Computed values

[GGA-PBE] monoclinic C₂HfN₄RuTi₄ (#5) (remark: doubtful: it includes the strain energy of another functional's geometry): formation energy per atom = -1.1 eV atom⁻¹
[LDA] LiNbO3-type LiO₃Ta(112̄0) surface, 5.1 Å thick film: ionization potential = 6.6 eV
[PW91] TiRuNiGa (P4mm): density of electronic states g(E) within roughly 0.2 eV on either side of the Fermi level = 0.391 states/eV per atom
[GGA-PBEsol] trigonal yttrium aluminum indium nitride (Y₃AlIn₂N₆) (#156): mixing enthalpy with respect to P3m1 YAlN₂ and P3m1 YInN₂ = 14.87 meV atom⁻¹, hole effective mass (harmonic mean over directions) = 2.251 m_0